Within HSE06-D3(BJ)//r²SCAN+rVV10, tetrakis(dimethylamido)titanium adsorbed on Cu native-oxide surrogate, Cu2O(100) with 5.6 bridging OH per square nanometer (1.43 nm² periodic slab model) (remark: not checked against measurements) is found to have a molecular adsorption energy (negative if bound) of -1.24 eV.